Calculated properties

At the r2SCAN level, the (11-20) face of ordered CsYS$_{1.5}$Te$_{0.5}$ (P3m1) (6.2 Å slab) shows an ionization potential (IP) of 3.86 eV.
According to PBEsol, the (010) face of ordered Cd$_{0.8}$Hg$_{0.2}$S$_{0.8}$Se$_{0.2}$ (Cm) (8.3 Å slab) has an electron affinity (EA) of 4.46 eV.